RuNi2Cu (110) (space group #123), 7.3 Å film by PBEsol → workfunction 4.99 eV
MnCoSe2 (space group P-4m2), sheet, 4 layers by rVV10 (remark: doubtful) → workfunction 4.42 eV
Ba4AgGe (space group C2/c), (001) surface, 9.2 Å film by r²SCAN → workfunction 2.24 eV
Pt3In (0001) (space group #194), 11.5 Å film by LDA → workfunction 5.46 eV
Au4Zn (0001) (space group #166), 11.4 Å film by HSE06 → workfunction 5.14 eV
Hf4VGa3 (space group I4/mcm), (100) surface, 10.4 Å film by HSE06 → workfunction 3.94 eV
MgSc2Ni (110) (space group #123), 6.8 Å film by PBEsol → workfunction 3.43 eV
Ta2Mo3S5Se5 (space group Cm), sheet, 2 layers by HSE06+D3(BJ) (remark: doubtful) → workfunction 5.75 eV
MnNiSe2 (space group P-3m1), (10-10) surface, 12.6 Å film by LDA (remark: doubtful) → workfunction 5.35 eV
BaPdGe3, film, in (100) orientation,, about 9 Å thick by HSEsol → workfunction 3.84 eV
Pu (001) (space group #70), 10.5 Å film by HSE06 → workfunction 3.14 eV
CoNiAl6 (space group R3m), (11-20) surface, 6.9 Å film by r²SCAN → workfunction 4.15 eV
inverse Heusler Fe2CoSi (110), 3.9 Å film by HSE06 → workfunction 4.68 eV
AgAl, film, in (100) orientation,, about 9 Å thick ({110} on the underlying cubic axes), with In for the outermost Al by PBEsol → workfunction 4.16 eV
full-Heusler ScPd2Pb (110), 9.3 Å film by HSE06 → workfunction 4.04 eV
Y2Sc3 (space group I4/mmm), (110) surface, 9.5 Å film by BEEF-vdW → workfunction 3.03 eV
HfZrS2Te2, Sb on the Te site in a sheet, 12.5% Sb by r2SCAN+rVV10 → workfunction 5.41 eV
BaLaTe2 (10-10) (space group #166), 6.7 Å film by PBEsol → workfunction 3.08 eV
Mo2SeTe3, neutral Mo-on-Se antisite in a sheet, 36-atom cell by PBEsol (remark: doubtful) → workfunction 4.41 eV
TiAg2Cu3Al4 (space group Cm), (010) surface, 8.3 Å film by PBEsol → workfunction 4.32 eV
SrMgPdSi2 (100) (space group #119), 6.3 Å film by HSE06 → workfunction 3.63 eV
Mg4In3Ga (110) (space group #123), 4.5 Å film by HSE12 (remark: doubtful) → workfunction 3.85 eV
SrAuBi (110) (space group #216), 10.0 Å film by BEEF-vdW → workfunction 3.23 eV
ScTe3, 2D form by HSE06 → workfunction 4.76 eV